First-principles data

Calculations on spinel magnesium ferrite with PBEsol+U (remark: not the ground state) yield a maximum local spin moment of 4.314 μ_B. Measurements on it find an ordered moment of 2.48 μB (spinel, for Fe, Fe3+ on octahedral B site, 14 mol% Mg on A sites, neutron diffraction). With DFT (PBEsol), we obtain for a neutral titanium monovacancy (V_Ti) in TiHfCN (space group R3m) (28-atom host supercell) a D(E) averaged from about 0.4 eV below to about 0.4 eV above E_F of 0.197 states/eV per atom. With BLYP, we obtain for manganese at the chromium position (Mn_Cr) (site 3 of 3) in Ti3Cr3C2N4 (space group P3m1) (11.1% Mn-doped) (remark: doubtful) a D(E) averaged from about 0.4 eV below to about 0.4 eV above E_F of 0.495 states/eV per atom, a spin polarisation near the Fermi level of 19.48 %, a net μ_spin per cell of 17.06 μ_B and a maximum local spin moment of 2.083 μ_B. Calculations on the (11-20) surface plane of HfNbC2 (space group P-6m2) (9.6 Å thin film) with DFT (r2SCAN) yield a work function Φ of 3.68 eV.